[PBEsol] barium silicide Ba2Si in Fm-3m, #225, (111) facet, 4.6 Å film: electron affinity = 1.98 eV
[MACE-MPA-0 (machine-learned potential)] palladium platinum germanide PdPtGe in Pm, #6: energy of formation = -0.47 eV/atom
[PBEsol] tungsten oxide WO3 in P2_1/c, #14, N_O center (site 2 of 3), 8.33% N (remark: doubtful): largest spin moment on one atom = 0.254 μB
[PBE] HfZr2CN2 in I4mm, (110) surface, 4.6 Å film: density of states within about 0.2 eV of the Fermi level = 0.439 states/eV per atom
[r²SCAN] hexagonal Pt2Si (remark: doubtful: it includes the strain energy of another functional's geometry): energy of formation = -0.64 eV/atom; vs experiment: Pt2Si (I4/mmm): formation enthalpy -213 kJ/mol (298 K)
[PBE+D3(BJ)] TaMoS3Se in P3m1, #156, neutral V_S center (site 2 of 3), 24-atom cell: density of states within about 0.4 eV of the Fermi level = 0.419 states/eV per atom
[PET-OMat-S (machine-learned potential)] intermetallic Fe2Co (010) surface in Fmmm, #69, 9.9 Å film: surface energy = 2.39 J/m2
[rev-vdW-DF2] GaSbTe3 in R3m, #160: density of states within about 0.4 eV of the Fermi level = 0.379 states/eV per atom